Simulation summary

formula; space group; case; functional; remark; largest shift of a host atom [Å]
Ti5Mo; P-1; neutral Mo vacancy, 36-atom cell; r2SCAN; -; 0.213
hexagonal PdSrSb; P63/mmc; neutral B at an interstitial site (B_i), 24-atom cell; r2SCAN; -; 1.550
Nb2In; I4/mmm; neutral Nb vacancy, 27-atom cell; r2SCAN; -; 0.127
monoclinic SnCuScS3; P21/m; neutral Cu self-interstitial (Cu_i), 36-atom cell; r2SCAN; -; 0.850
monoclinic Ga3BN2As2; Cm; neutral Ga vacancy (V_Ga) (site 2 of 3), 32-atom cell; r2SCAN; -; 0.385
orthorhombic AgMo3; Cmmm; neutral Ag vacancy (V_Ag), 36-atom cell; r2SCAN; -; 0.149
rhombohedral PdPt2Si4; R-3m; neutral Si self-interstitial (Si_i), 28-atom cell; r2SCAN; -; 2.000
PdCuP2O7; C2; neutral Kr interstitial, 33-atom cell; PBEsol; not the ground state; 0.760
rhombohedral Pd4Hf3; R-3; neutral O at an interstitial site (O_i), 28-atom cell; r2SCAN; -; 0.280
Sn3Si5C3Ge5; Pm; neutral Si vacancy (site 2 of 5), 32-atom cell; r2SCAN; -; 0.398
tetragonal AlLa5Mg4; P4/mmm; neutral Al-on-Mg antisite defect (Al_Mg) (14-fold site), 40-atom cell; r2SCAN; -; 0.128
tetragonal FeCaB; P4/nmm; neutral Ca self-interstitial (Ca_i), 24-atom cell; r2SCAN; -; 0.283
rhombohedral GaGeSb; R-3m; neutral H at an interstitial site (H_i), 24-atom cell; r2SCAN; -; 0.799
tetragonal CaSr3F8; I4/mmm; neutral F self-interstitial (F_i), 48-atom cell; r2SCAN; -; 0.083
monoclinic Sc5MgSe6; C2/m; neutral Se self-interstitial (Se_i), 36-atom cell; r2SCAN; -; 0.910
trigonal FeBaO6I; P312; neutral I self-interstitial (I_i), 27-atom cell; r2SCAN; not the ground state; 0.515